Compound  Symmetry  Case  Method  Remark  Result  experiment
fcc platinum  -  (001) slab, film thickness 11.9 Å  PBE  -  work function φ 5.68 eV  Pt (fcc (A1), Fm-3m): work function = 5.3 eV (thermionic)
LiIn  Pm-3m  neutral N_i defect, supercell size: 32 atoms  LDA  -  DOS near EF (about ±0.4 eV) 0.301 states/eV per atom  -
Y4As2S3  P-6m2  La_Y defect (10-fold site), 1/12 substitution  PBE  doubtful: it includes the strain energy of another functional's geometry  substitutional energy -0.04 eV  -
MnZn  Pm-3m  (110) slab, film thickness 8.3 Å  WC  -  work function φ 4.72 eV  -
wurtzite zinc telluride  P63mc  (11-20) slab, film thickness 6.5 Å  LDA  doubtful: it includes the strain energy of another functional's geometry  specific surface energy 0.46 J m⁻²  ZnTe (F-43m): surface energy = 0.56 J/m² ((110) face, fracture energy, fracture experiments)
VNiF  R3m  (11-20) slab, film thickness 5.2 Å  PET-OMAD-S (machine-learned potential)  -  specific surface energy 1.47 J m⁻²  -
FeB-type hafnium monosilicide  -  neutral O_i defect, supercell size: 32 atoms  PBEsol  -  DOS near EF (about ±0.4 eV) 0.319 states/eV per atom  -
wurtzite mercuric telluride  P63mc  -  PBEsol  -  ΔHf -0.16 eV/atom  HgTe (F-43m): formation enthalpy = -7.6 kcal/mol (298 K)
PbCdTe2  P63mc  free-standing 2D crystal, 1-layer  rVV10  doubtful  work function φ 3.14 eV  -
Mg2GaAl3O8  R-3m  neutral V_Al defect, supercell size: 28 atoms  BLYP  -  computed widest band gap in the vicinity of the Fermi level 3.839 eV; computed ε(lowest unoccupied) − ε(highest occupied) 0.000 eV  -
GeSi3  P2/m  (100) slab, 12.8 Å layer with hydrogen surface passivation  PBE  -  nucleus-to-nucleus film thickness excluding hydrogen atoms 10.37 Å; shortest distance between non-H atoms 2.360 Å  -
SnCSi6  R3m  -  GFN1-xTB (tight binding)  -  DOS near EF (about ±0.4 eV) 0.319 states/eV per atom  -